TiPd2Cd (space group P4/mmm) / vdW-DF-cx / calculated electronic band gap: 0.00 eV
AlInGa4PAs5 (space group Pmm2) / DFT-r2SCAN / calculated electronic band gap: 1.18 eV
ordered CrIn$_{0.5}$Ga$_{0.5}$O$_4$ (space group Imm2, No. 44) / DFT-HSE06 (remark: doubtful) / calculated electronic band gap: 1.27 eV
La2GaSi (space group Pmc21) / HSEsol+SOC / calculated electronic band gap: 0.00 eV